Calculated properties

r2SCAN molecular dynamics gives the recoil ejection of OH from the surface of aminated monoclinic HfO2(001), with 3.8 bridging NH2 and 3.8 bridging OH per nm² (kick along the outward normal to the group OH as a whole, which has 2 O-Hf bonds to the surface and whose O lies 1.69 Å below the highest atom, 1.06 nm² cell at 0 K, one trajectory after a recoil of 8.422 eV) a F_restoring on OH at t = 5.57 fs of 2.41 eV/Å, a F_restoring on OH at t = 11.5 fs of 3.00 eV/Å, a F_restoring on OH at t = 18.05 fs of 2.43 eV/Å, a F_restoring on OH at t = 24.18 fs of 1.92 eV/Å, a F_restoring on OH at t = 32.19 fs of 1.59 eV/Å and a F_restoring on OH at t = 41.8 fs of 1.15 eV/Å.